Computed values

Compound, Symmetry, System, Functional, Energy difference ΔE with respect to the unstrained lattice [meV/atom], Uniaxial stress σ (positive in tension) [GPa]
Ba4O12PbZr3, Im-3m, +1.6% uniaxial strain along [111], r²SCAN+rVV10, 2.531, 3.387
Sr2AlAsO6, Fm-3m, +1% uniaxial strain along [111], r²SCAN+D3(BJ)-ATM, 1.315, 3.928